DFT results

At the DFT (PBEsol) level, ZrO2 (P4_2/nmc, No. 137) (uniaxial [001] strain of -2.4%) shows a mean ε_trans of 0.283 %.
According to DFT (PBE), ordered Hf0.5Zr0.5O2 (P-4m2, No. 115) (uniaxial [001] strain of +2%) has a mean ε_trans of -0.182 %.
According to DFT (PBEsol), Ge5Si3 (P3m1) (+1.2% uniaxial strain along [1-100]) has a mean ε_trans of -0.227 %.
At the rVV10 level, WMoSTe3 (P3m1, No. 156) (uniaxial [1-100] strain of -2%) shows a mean ε_trans of 0.435 %.
At the DFT (PBEsol) level, Hg2Zn2SeSTe2 (P3m1, No. 156) (uniaxial [0001] strain of -3%) shows a mean ε_trans of 0.896 %.
According to DFT (PBEsol), ordered In0.5Al0.5N (P3m1, No. 156) (uniaxial [0001] strain of +1.5%) has a mean ε_trans of -0.367 %.
At the r2SCAN meta-GGA level, LaYAl2O6 (R32, No. 155) (uniaxial [0001] strain of +2%) shows a mean ε_trans of -0.343 %.
According to DFT (PBEsol), InGaZnO4 (R3m, No. 160) (uniaxial [0001] strain of -1.5%) has a mean ε_trans of 0.513 %.
At the DFT (PBE) level, ZrTi2N3 (P-3m1, No. 164) (uniaxial [0001] strain of -1.5%) shows a mean ε_trans of 0.454 %.
According to DFT (PBEsol), HgZnSSe (R3m, No. 160) (uniaxial [0001] strain of -3.6%) has a mean ε_trans of 1.306 %.
According to DFT (PBE), wurtzite MgTe (uniaxial [0001] strain of +0.8%) has a mean ε_trans of -0.232 %.
According to DFT (PBEsol), Si2GeSn (P3m1) (-0.8% uniaxial strain along [11-20]) has a mean ε_trans of 0.177 %.